## La₂Zr₂O₇(110) deposited on RbO(011)
r2SCAN+rVV10 results
work of separation: 0.58 J m⁻²
shortest interatomic distance across the interface: 2.11 Å
interface dipole potential: 1.71 eV